Simulation summary

Calculations on YLuAl₂ intermetallic [P4/mmm, no. 123] with DFT-PBEsol yield a near-Fermi-level density of states (DOS, window half-width ≈ 0.4 eV) of 0.436 states/eV per atom, a maximum zone-centre phonon frequency ω_max of the modelled cell of 297.2 cm^-1 and a mixing energy relative to YAl and LuAl in the Pm-3m structure of 7.049 meV per atom.
Calculations on Al₄GaInN₄P₂ [Cm, no. 8] with vdW-DF-cx yield a near-Fermi-level density of states (DOS, window half-width ≈ 0.4 eV) of 0.074 states/eV per atom.
Calculations on Hg₄SiGe₃Te₄ [P3m1, no. 156] (-2.25% biaxial strain in the (0001) plane) with DFT-PBEsol yield a near-Fermi-level density of states (DOS, window half-width ≈ 0.4 eV) of 0.327 states/eV per atom and a ⟨σ∥⟩ (tension positive) of -1.108 GPa.
Calculations on lanthanum zinc mercury silicide (La₂Zn₃Hg₃Si₂) [C2, no. 5] with DFT (LDA) yield a near-Fermi-level density of states (DOS, window half-width ≈ 0.4 eV) of 0.281 states/eV per atom.
With hybrid DFT (HSE06), we obtain for ZrScLaMgO [Pmmm, no. 47] a near-Fermi-level density of states (DOS, window half-width ≈ 0.4 eV) of 0.587 states/eV per atom and a maximum zone-centre phonon frequency ω_max of the modelled cell of 418.0 cm^-1.
Calculations on Nb₃V₂ intermetallic [Fmmm, no. 69] with hybrid DFT (HSE06) (remark: doubtful: it relaxed to a cell whose proportions differ from the given one's by over 8%) yield a near-Fermi-level density of states (DOS, window half-width ≈ 0.4 eV) of 1.078 states/eV per atom and a maximum zone-centre phonon frequency ω_max of the modelled cell of 255.0 cm^-1.
With DFT (r2SCAN), we obtain for Sc6In4GaSn [I4/mmm] a near-Fermi-level density of states (DOS, window half-width ≈ 0.4 eV) of 0.848 states/eV per atom, a maximum zone-centre phonon frequency ω_max of the modelled cell of 252.6 cm^-1 and a mixing energy relative to Sc₃In₂Ga and Sc₃In₂Sn in the P4/mmm structure of 0.930 meV per atom.
Calculations on rock-salt niobium mononitride with rev-vdW-DF2 yield a near-Fermi-level density of states (DOS, window half-width ≈ 0.4 eV) of 0.460 states/eV per atom and a maximum zone-centre phonon frequency ω_max of the modelled cell of 442.3 cm^-1.
Calculations on Zr₃Zn₂In intermetallic [P4/mmm, no. 123] with optB86b-vdW yield a near-Fermi-level density of states (DOS, window half-width ≈ 0.4 eV) of 0.830 states/eV per atom.
With mBEEF, we obtain for NbAu intermetallic [P4/mmm, no. 123] a near-Fermi-level density of states (DOS, window half-width ≈ 0.4 eV) of 0.753 states/eV per atom.
With hybrid DFT (HSE06), we obtain for Mg2HfZr7Zn2 [I4mm] (+2% uniaxial strain along [001]) a near-Fermi-level density of states (DOS, window half-width ≈ 0.4 eV) of 0.610 states/eV per atom, an elastic strain energy of 1.355 meV per atom and a longitudinal stress in uniaxial tension (+) or compression (−) of 0.792 GPa.
With hybrid DFT (HSE06), we obtain for TiTe [Pnma] (on the lattice of ZrTe) a near-Fermi-level density of states (DOS, window half-width ≈ 0.4 eV) of 0.394 states/eV per atom.
With DFT (LDA), we obtain for calcium tantalum oxide (CaTaO₃) [P4/mbm, no. 127] a near-Fermi-level density of states (DOS, window half-width ≈ 0.4 eV) of 0.245 states/eV per atom, a VRH shear modulus G of 83.77 GPa, an aggregate Young's modulus Y (VRH) of 219.9 GPa, an elastic stiffness constant C11 of 256.8 GPa, an elastic stiffness constant C12 of 150.1 GPa and an elastic stiffness constant C13 of 124.2 GPa.
With DFT (r2SCAN), we obtain for yttrium indium bismuth carbide (Y₆InBiC₂) [Fm-3m, no. 225] a near-Fermi-level density of states (DOS, window half-width ≈ 0.4 eV) of 0.428 states/eV per atom and a maximum zone-centre phonon frequency ω_max of the modelled cell of 467.5 cm^-1.
With hybrid DFT (HSE06), we obtain for niobium tungsten molybdenum silicide (NbWMo₂Si₈) [Pmmm, no. 47] a near-Fermi-level density of states (DOS, window half-width ≈ 0.4 eV) of 0.179 states/eV per atom.
With DFT-PBEsol, we obtain for iridium lead germanide (Ir₆Pb₅Ge) [R32, no. 155] a near-Fermi-level density of states (DOS, window half-width ≈ 0.4 eV) of 0.490 states/eV per atom, a VRH shear modulus G of 46.77 GPa, an aggregate Young's modulus Y (VRH) of 126.9 GPa, a maximum zone-centre phonon frequency ω_max of the modelled cell of 211.7 cm^-1, a mixing energy relative to IrPb and IrGe in the P63/mmc structure of 7.543 meV per atom and a νH of 0.357.